crystal	symmetry	method	energy of formation [eV/atom]
MgCo16Al12	I-43m	PBE	-0.21